Calculated properties

## Ga₂Zr [Imma]
PBEsol results
formation energy: -0.64 eV per atom